Computed values

## Y6Al2C (yttrium aluminum carbide) (Fm-3m)
r2SCAN results
density of states within about 0.2 eV of the Fermi level: 0.671 states/eV per atom